DFT results

When monoclinic EuK₂Si₄O₁₀F (space group P2₁/m, no. 11) is calculated with DFT (r2SCAN), the hole mass (along b) is 36 m_e.

When monoclinic V₂Cr₃CsSe₈ (space group C2/m, no. 12) is calculated with DFT (r2SCAN), the hole mass (at 3° from [10−1]) is 0.49 m_e, the hole mass (along b) is 1.2 m_e and the hole mass (at 25° from the normal to the ab plane) is 5.5 m_e.

We ran r2SCAN+rVV10 on K3ErSc2Te6 (space group C2/m) and found that its hole mass (along a) is 0.33 m_e, its hole mass (along b) is 0.33 m_e and its hole mass (normal to the ab plane) is 2.5 m_e.

When triclinic NiV₃P₆O₂₄ (space group P1, no. 1) is calculated with r2SCAN+U, the hole mass (at 16° from the normal to the ac plane) is 3.3 m_e, the hole mass (at 7° from c) is 5.6 m_e and the hole mass (at 17° from a) is 12 m_e.

When NaTmS2 (space group R-3m) is calculated with DFT (r2SCAN), the hole mass (in the ab plane) is 0.66 m_e and the hole mass (along c) is 3.9 m_e.

We ran DFT (r2SCAN) on trigonal RuAgF₆ (space group P3̄1c, no. 163) and found that its hole mass (in the ab plane) is 18 m_e and its hole mass (along c) is 14 m_e.

When orthorhombic VBiO₄ (space group Pnna, no. 52) is calculated with DFT (r2SCAN), the hole mass (along c) is 1.4 m_e, the hole mass (along a) is 2.7 m_e and the hole mass (along b) is 2.7 m_e.

When C19H30I2N5Rh (space group P1) is calculated with r2SCAN+rVV10, the hole mass (at 15° from [110]) is 9.3 m_e, the hole mass (at 23° from [1−11]) is 16 m_e and the hole mass (at 9° from [1−1−1]) is 30 m_e.

When trigonal CsNpP₂O₈ (space group P3̄, no. 147) is calculated with DFT (r2SCAN), the hole mass (in the ab plane) is 22 m_e.

When orthorhombic CdSmCsTe₃ (space group Cmcm, no. 63) is calculated with r2SCAN+rVV10, the hole mass (along a) is 0.21 m_e, the hole mass (along c) is 1.3 m_e and the hole mass (along b) is 2.0 m_e.

When trigonal AlAgS₂ (space group P3m1, no. 156) is calculated with DFT (r2SCAN), the hole mass (in the ab plane) is 0.83 m_e and the hole mass (along c) is 1.2 m_e.

We ran r2SCAN+rVV10 on monoclinic CeK₂S₃ (space group C2/m, no. 12) and found that its hole mass (at 6° from a) is 3.6 m_e, its hole mass (along b) is 5.0 m_e and its hole mass (at 6° from the normal to the ab plane) is 10 m_e.

When GdErH2I4 (space group P-6m2) is calculated with r2SCAN+rVV10, the hole mass (in the ab plane) is 1.4 m_e and the hole mass (along c) is 1.1 m_e.

We ran DFT (r2SCAN) on Ag5VS4Cl2 (space group Amm2) and found that its hole mass (along b) is 0.29 m_e, its hole mass (along a) is 2.4 m_e and its hole mass (along c) is 2.9 m_e.

We ran r2SCAN+rVV10 on monoclinic TmTbNa₂Se₄ (space group P2/m, no. 10) and found that its hole mass (along b) is 0.52 m_e, its hole mass (along a) is 0.52 m_e and its hole mass (normal to the ab plane) is 2.9 m_e.

We ran DFT (r2SCAN) on LaNdS2F2 (space group P4mm) and found that its hole mass (in the ab plane) is 1.3 m_e and its hole mass (along c) is 1.5 m_e.

When rhombohedral TmHI₂ (space group R3m, no. 160) is calculated with r2SCAN+rVV10, the hole mass (in the ab plane) is 1.3 m_e and the hole mass (along c) is 0.72 m_e.

When triclinic NiP₃O₉ (space group P1̄, no. 2) is calculated with r2SCAN+U, the hole mass (at 2° from the normal to the bc plane) is 14 m_e and the hole mass (at 6° from the normal to the ab plane) is 35 m_e.

We ran DFT (r2SCAN) on orthorhombic K₃LaB₂O₆ (space group Pnnm, no. 58) and found that its hole mass (along c) is 1.6 m_e, its hole mass (along b) is 2.0 m_e and its hole mass (along a) is 8.1 m_e.

When nickelboussingaultite ((NH₄)₂Ni(SO₄)₂·6H₂O) is calculated with r2SCAN+U+rVV10, the hole mass (at 19° from [10−1]) is 6.7 m_e and the hole mass (at 3° from [101]) is 13 m_e.

When monoclinic CoLaCsO₄ (space group P2₁/m, no. 11) is calculated with r2SCAN+U, the hole mass (at 11° from the normal to the bc plane) is 41 m_e and the hole mass (along b) is 43 m_e.

We ran r2SCAN+U+rVV10 on orthorhombic CrNH₃F₃ (space group Aem2, no. 39) and found that its hole mass (along c) is 5.7 m_e, its hole mass (along b) is 9.9 m_e and its hole mass (along a) is 23 m_e.

We ran r2SCAN+rVV10 on monoclinic VTa₂S₆ (space group Cm, no. 8) and found that its hole mass (at 3° from a) is 4.0 m_e, its hole mass (along b) is 4.7 m_e and its hole mass (at 3° from the normal to the ab plane) is 29 m_e.

We ran r2SCAN+rVV10 on C2H3N3O5SZn2 (space group Pnma) and found that its hole mass (along b) is 1.2 m_e.

We ran r2SCAN+U on MgCoBO4 (space group Pnma) and found that its hole mass (along b) is 4.2 m_e, its hole mass (along c) is 7.5 m_e and its hole mass (along a) is 9.5 m_e.

We ran r2SCAN+U+rVV10 on triclinic Sn₂MnBaF₈ (space group P1̄, no. 2) and found that its hole mass (at 6° from [110]) is 7.5 m_e and its hole mass (at 22° from [1−10]) is 38 m_e.

When rhombohedral Sn₃CoNa₃S₈ (space group R3̄m, no. 166) is calculated with DFT (r2SCAN), the hole mass (in the ab plane) is 1.5 m_e and the hole mass (along c) is 6.4 m_e.

We ran DFT (r2SCAN) on RbInH4 (space group I41/a) and found that its hole mass (in the ab plane) is 1.3 m_e and its hole mass (along c) is 1.4 m_e.

When triclinic C₉H₁₄GdN₃O₁₀ (space group P1̄, no. 2) is calculated with r2SCAN+rVV10, the hole mass (at 13° from a) is 10 m_e, the hole mass (at 20° from the normal to the ab plane) is 16 m_e and the hole mass (at 23° from the normal to the ac plane) is 31 m_e.

We ran DFT (r2SCAN) on Li3Er2YSe6 (space group C2/m) and found that its hole mass (normal to the ab plane) is 0.36 m_e, its hole mass (along a) is 1.8 m_e and its hole mass (along b) is 1.8 m_e.

When monoclinic V₂BaTeO₈ (space group C2/m, no. 12) is calculated with DFT (r2SCAN), the hole mass (along b) is 2.3 m_e, the hole mass (along [101]) is 2.6 m_e and the hole mass (at 6° from [10−1]) is 7.1 m_e.

We ran DFT (r2SCAN) on orthorhombic SnCrAgSe₃ (space group Cmcm, no. 63) and found that its hole mass (along c) is 1.1 m_e, its hole mass (along a) is 1.1 m_e and its hole mass (along b) is 1.1 m_e.